Computed values

Calculations on the initial uptake of dicarbonyl(cyclopentadienyl)(ethyl)ruthenium with no inhibitor on Cu2O(100) with 5.6 bridging OH per nm² (a model of copper's native oxide) versus amorphous SiO2 with 4.1 OH per nm² (precursor at 10 Pa) with transition-state theory on rev-vdW-DF2//r²SCAN+rVV10 (no better than guessing on published processes) (remark: this method missed its lab check on sticking probabilities; first steps on ideal surfaces, not a film's selectivity; one patch of a glass that a learned potential made; the slab has a lower form; this approach missed its lab check on selectivity; uptake on SiO2 is rough; uptake on oxidised Cu may be too high) yield an orders of magnitude in uptake-rate ratio, oxidized Cu over SiO₂, at 150 °C of -6.9 and an orders of magnitude in uptake-rate ratio, oxidized Cu over SiO₂, at 250 °C of -6.3.